compound	case	method	remark	result
2×1-reconstructed Si(100) slab with both atoms of every dimer singly H-terminated	C atom (in C7H10Ru; bonded to H, 2 C and Ru; one of 4 alike) of the adsorbed product of the step Si-H* + Ru(EtCp)(dmpd) → Si-Ru(EtCp)* + Hdmpd (dmpd = 2,4-dimethylpentadienyl), at a coverage of 0.85/nm²	r2SCAN ΔSCF on r2SCAN+rVV10 geometries	not checked against measurements; the product may have lower forms	core-level C 1s binding-energy shift (relative to C bonded to H, 2 C and Ru in gaseous Ru(EtCp)(dmpd), 1.42, 1.43 and 2.20 Å from its heavy neighbours) -0.10 eV; initial-state part of the C 1s shift (relative to C bonded to H, 2 C and Ru in gaseous Ru(EtCp)(dmpd), 1.42, 1.43 and 2.20 Å from its heavy neighbours) 1.32 eV; final-state (screening) part of the C 1s shift (relative to C bonded to H, 2 C and Ru in gaseous Ru(EtCp)(dmpd), 1.42, 1.43 and 2.20 Å from its heavy neighbours) -1.42 eV
clean Mo(110)	C atom (in C2H5S; bonded to 3 H and C) of the adsorbed product of the step EtSH → SEt* + H* (EtSH dissociates at a bond to H), at a coverage of 0.89/nm²	RPBE ΔSCF on r2SCAN+rVV10 geometries	not checked against measurements; the product may have lower forms	core-level C 1s binding-energy shift (relative to C bonded to 3 H and C in gaseous EtSH, after adding the adsorbate-free surface's work function) -1.22 eV
hydroxylated α-cristobalite SiO$_{2}$(101) (single silanols, 4.9 OH/nm²)	C atom (bonded to H and 2 C; one of 4 alike) of intact adsorbed ScCp3, at a coverage of 0.61/nm²	HSE06 ΔSCF on r2SCAN+rVV10 geometries	not checked against measurements; partly dissociated, with a bond stretched by over 18%	core-level C 1s binding-energy shift (relative to C bonded to H, 2 C and Sc in gaseous ScCp3) -1.19 eV
4H-carborundum	Cl-for-C substitution neighboring H at an interstitial site, 4H polytype, charge +2, on the C site with 4 Si at 1.89 Å, atom: C with 4 Si at 1.83 to 1.90 Å, 3.2 Å from the defect	PBEsol ΔSCF on r2SCAN geometries	such values missed their lab check	C 1s XPS chemical shift vs. the equivalent site in the defect-free crystal 0.98 eV; C 1s core-level binding energy shift relative to the average over C sites in the perfect crystal 0.95 eV
bare TiN(100)	C atom (in C4F6; bonded to F and 2 C; one of 2 alike) of reacted octafluorocyclobutane (split into C4F6 (on Ti) and 2 × F (on Ti)), coverage 0.86 per nm²	RPBE ΔSCF on r2SCAN+rVV10 geometries	not checked against measurements; other products may be lower; a charge-transfer final state, so the main line may lie higher	core-level C 1s binding-energy shift (relative to C bonded to 2 F and 2 C in gaseous C4F8, after adding the adsorbate-free surface's work function) -6.44 eV
clean Ir(111)	C atom (bonded to 3 H and S) of intact adsorbed MeSH, at a coverage of 0.98/nm²	r2SCAN ΔSCF on r2SCAN+rVV10 geometries	not checked against measurements	core-level C 1s binding-energy shift (relative to C bonded to 3 H and S in gaseous MeSH, after adding the adsorbate-free surface's work function) -1.22 eV; initial-state part of the C 1s shift (relative to C bonded to 3 H and S in gaseous MeSH, after adding the adsorbate-free surface's work function) 1.45 eV; final-state (screening) part of the C 1s shift (relative to C bonded to 3 H and S in gaseous MeSH, after adding the adsorbate-free surface's work function) -2.67 eV
hydroxyl-terminated MgO(111) with 13.1 bridging OH groups per square nanometer	C atom (in C2H5S, which has no bond to the surface; bonded to 3 H and C) of the adsorbed product of the step OH* + EtSH → SEt* + H2O, at a coverage of 1.09/nm²	PBEsol ΔSCF on r2SCAN+rVV10 geometries	not checked against measurements; the product may have lower forms	ΔE$_{B}$(C 1s) relative to C bonded to 3 H and C in C2H5SH(g) -2.70 eV
(2×2)-O/Ru(0001) (0.25 ML, hcp hollow)	C atom (bonded to H, 2 C and Ru; C-C 1.42 to 1.51 Å, C-Ru 2.21 Å; one of 3 alike) of intact adsorbed (benzene)(1,3-cyclohexadiene)ruthenium, at a coverage of 0.99/nm²	RPBE ΔSCF on r2SCAN+rVV10 geometries	not checked against measurements; the hole is probably overscreened in this small cell	core-level C 1s binding-energy shift (relative to C bonded to H, 2 C and Ru in gaseous Ru(C6H6)(chd), 1.43, 1.52 and 2.16 Å from its heavy neighbours, after adding the adsorbate-free surface's work function) -0.08 eV
bare, unpassivated NiSi(010) (space group No. 62, Pnma setting, b shortest)	C atom (bonded to 3 H and Zn, and to Ni of the surface) of intact adsorbed ZnMe2, at a coverage of 0.89/nm²	PBEsol ΔSCF on r2SCAN+rVV10 geometries	not checked against measurements; the thin slab distorts; the surface is metastable, as it has a lower form; at best metastable, as a reacted form is lower	core-level C 1s binding-energy shift (relative to C bonded to 3 H and Zn in gaseous ZnMe2, after adding the adsorbate-free surface's work function) -1.64 eV
Si$_{3}$N$_{4}$(0001) (β phase, NH$_{2}$: 6.0 nm⁻², NH: 6.0 nm⁻²)	C atom (in C3H9AlNO; bonded to 3 H and C; one of 2 alike) of the adsorbed product of the step N-AlMe(OiPr)* + NH3 → N-Al(NH2)(OiPr)* + CH4 (earlier: AlMe2(OiPr) monomer binds at N-H and loses Me as CH4), at a coverage of 0.67/nm²	HSE06 ΔSCF on r2SCAN+rVV10 geometries	not checked against measurements; the product may have lower forms	C 1s XPS chemical shift vs. C bonded to 3 H and one C in gaseous Me2Al(OiPr) -1.52 eV
bare Ge(100), with buckled dimers (p(2×2))	C atom (bonded to 3 H and C; one of 2 alike) of intact adsorbed acetylacetone (enol), coverage 0.78 per nm²	r2SCAN ΔSCF on r2SCAN+rVV10 geometries	not checked against measurements	C 1s core-level shift with respect to C bound to 3 H and one C in gas-phase acetylacetone, 1.50 Å from its non-hydrogen neighbour -1.38 eV; initial-state part of the C 1s shift (relative to C bonded to 3 H and C in gaseous Hacac, 1.50 Å from its heavy neighbour) 0.16 eV; final-state (screening) part of the C 1s shift (relative to C bonded to 3 H and C in gaseous Hacac, 1.50 Å from its heavy neighbour) -1.54 eV
bare alpha-Al$_{2}$O$_{3}$ (0001)	C atom (bonded to 3 H and N; one of 2 alike) of intact adsorbed HNMe2, at a coverage of 0.73/nm²	PBEsol ΔSCF on r2SCAN+rVV10 geometries	not checked against measurements	core-level C 1s binding-energy shift (relative to C bonded to 3 H and N in gaseous HNMe2) 0.26 eV
amorphous InGaZnO$_{4}$ bearing 6.9 OH groups per square nanometer	C atom (in C10H14InO4; bonded to O and 2 C; one of 4 alike) of the adsorbed product of the step O-H* + In(acac)3 → O-In(acac)2* + Hacac, at a coverage of 0.86/nm²	r2SCAN ΔSCF on r2SCAN+rVV10 geometries	not checked against measurements; one small patch, and a learned potential made the glass; the surface is metastable, as it has a lower form; the product may have lower forms; less sure, as electrons probably drifted into a level that the hole pulls down	core-level C 1s binding-energy shift (relative to C bonded to O and 2 C in gaseous In(acac)3) -0.23 eV; final-state (screening) part of the C 1s shift (relative to C bonded to O and 2 C in gaseous In(acac)3) -0.74 eV
adsorbate-free (111) surface of CoSi$_{2}$ with Si/Co/Si as its top three atomic layers	C atom (in C3H5O; bonded to 2 H and 2 C) of reacted EtCOOH (split into C3H5O (on Co and Si) and OH (on Si)), at a coverage of 0.91/nm²	PBEsol ΔSCF on r2SCAN+rVV10 geometries	not checked against measurements; other products may be lower	core-level C 1s binding-energy shift (relative to C bonded to 2 H and 2 C in gaseous EtCOOH, after adding the adsorbate-free surface's work function) -1.82 eV
clean Rh(111)	C atom (bonded to 3 H and N; one of 8 alike) of intact adsorbed Hf(NMe2)4, at a coverage of 1.01/nm²	RPBE ΔSCF on r2SCAN+rVV10 geometries	not checked against measurements	C 1s CLS (reference: C bonded to 3 H and N in gaseous Hf(NMe2)4, adsorbate-free surface WF added) -0.46 eV
hydroxylated monoclinic HfO$_{2}$(001) surface (7.6 bridging OH/nm²)	C atom (in C8H25HfN4; bonded to 3 H and N; C-N 1.47 Å; one of 2 alike) of reacted Hf(NMe2)4 (turned into C8H25HfN4 (with H from the slab, on Hf and O)), at a coverage of 0.95/nm²	r2SCAN ΔSCF on r2SCAN+rVV10 geometries	not checked against measurements; other products may be lower	C 1s binding energy shift relative to C bonded to 3 H and one N in gas-phase TDMAH -0.98 eV; initial-state contribution to the C 1s core-level shift relative to C bonded to 3 H and N in gas-phase Hf(NMe2)4 0.28 eV; final-state contribution to the C 1s binding energy shift relative to C bonded to 3 H and N in gas-phase Hf(NMe2)4 -1.26 eV